First-principles data

formula & symmetry & case & method & remark & a_iso(¹¹⁹Sn) [MHz] & A_dip(¹¹⁹Sn) (A∥ = A_iso + 2A_dip) [MHz] \\
\hline
rutile tin dioxide & P42/mnm & magnesium atom occupying a tin lattice site, charge -1, spin 1/2, about Cs symmetry, nucleus: Sn with 6 O at 2.01 to 2.14 Å, 2.14 Å from the atom with the most spin & r²SCAN on HSE06 geometries & the isotropic part lacks core polarization & 150 & 5.25 \\